crystal & space group & method & remark & energy relative to the zinc blende structure [meV/atom] \\
\hline
rock-salt ZnS & - & PBEsol & - & 269.8 \\
SiC & P-6m2 & PET-OMat-S (machine-learned potential) & - & 1321 \\
wurtzite HgS & - & revPBE & doubtful: it includes the strain energy of another functional's geometry & 3.69 \\
rock-salt BP & - & WC & doubtful: it includes the strain energy of another functional's geometry & 1019 \\